ScV2Ga4 (I4/mmm, no. 139); LDA (remark: doubtful: it includes the strain energy of another functional's geometry); formation energy per atom: -0.47 eV atom⁻¹
Hf2ZrNi4Ge2Si2 (Imm2, no. 44); AM05 (remark: doubtful: it includes the strain energy of another functional's geometry); formation energy per atom: -0.88 eV atom⁻¹
ScUCo3Ge (P63mc, no. 186); AM05; formation energy per atom: -0.41 eV atom⁻¹
BeAg2SiSe4 (I-4, no. 82); r²SCAN+rVV10; formation energy per atom: -0.47 eV atom⁻¹
Y4Ru4Ga (C2/m, no. 12); r²SCAN; formation energy per atom: -0.42 eV atom⁻¹
PtNi2B (Cmcm, no. 63); mBEEF; formation energy per atom: -0.23 eV atom⁻¹
La3CuGeS7 (P63, no. 173); r²SCAN-L (remark: doubtful: it includes the strain energy of another functional's geometry); formation energy per atom: -1.77 eV atom⁻¹
NbSn2Te2S2Se2 (Cm); r²SCAN+D3(BJ); formation energy per atom: -0.51 eV atom⁻¹
Hf4SnSe9Te (Cm, no. 8), isolated sheet, 1-layer slab; rVV10; formation energy per atom: -0.91 eV atom⁻¹
Cs2RbCr3Se6 (Cm, no. 8); HSE06; formation energy per atom: -1.04 eV atom⁻¹
Cu2GeO3 (Cc, no. 9); WC (remark: doubtful: it includes the strain energy of another functional's geometry); formation energy per atom: -0.84 eV atom⁻¹
LaAuO3 (P21/m, no. 11); BEEF-vdW (remark: doubtful: it includes the strain energy of another functional's geometry); formation energy per atom: -1.92 eV atom⁻¹